{"formula": "clean TiN(100) vs. a-SiO2 with 4.1 OH/nm²", "case": "initial uptake of bis(cyclopentadienyl)dihydridomolybdenum after the inhibitor (dimethylamino)trimethylsilane (100 Pa; a layer with a one-molecule gap in each cell wherever it stays), precursor supplied at 10 Pa", "xc": "transition-state theory on rev-vdW-DF2//r2SCAN+rVV10 (no better than guessing on published processes)", "remark": "this method missed its lab check on sticking probabilities; first steps on ideal surfaces, not a film's selectivity; one patch of a glass that a learned potential made; the slab has a lower form; this approach missed its lab check on selectivity; uptake on SiO2 is rough; uptake on TiN(100) may be too high", "log10 of the uptake rate on TiN(100) over that on SiO2 at 150 °C": 26.5, "log10 of the uptake rate on TiN(100) over that on SiO2 at 250 °C": 22.2}